Computed values

HSE06-D3(BJ)//r2SCAN+rVV10 predicts that the etch step (*O)3Si(OH) + HF(g) + H2O(g) → (*O)2SiF(OH) + *OH + H2O(g) (HF breaking the Si-O back bond, with H2O as the proton's relay) on amorphous SiO2 surface with OSiMe3 and OH coverages of 2.1 and 2.1 nm⁻², respectively (initial coordination shell of the reacting Si: 4 O at 1.60, 1.61, 1.62 and 1.65 Å, scissile bond 1.61 Å, supercell area 1.45 nm²) (remark: one patch of a glass that a learned potential made; one site of one small amorphous model) has a theoretical Eg of the thin slab before reaction, surface states included of 6.50 eV, a highest occupied level of the slab relative to the vacuum level before reaction of -7.68 eV, a position of the slab's lowest empty level prior to reaction, with the vacuum level set to zero of -1.18 eV, a theoretical HOMO–LUMO gap of the thin slab after the step (including surface states, any gaseous product removed) of 6.51 eV, an E_HOMO of the reacted slab (E_vac = 0, any gas product removed) of -7.61 eV and an E_LUMO of the reacted slab (E_vac = 0, any gas product removed) of -1.10 eV.